At the rev-vdW-DF2 level, PbFBr (C2/m) shows a calculated band-gap energy of 3.02 eV.
At the DFT (PBEsol) level, HfZr2Zn3 (I4/mmm) (I4/mmm order with 56% unlike pairs) shows a calculated band-gap energy of 0.00 eV.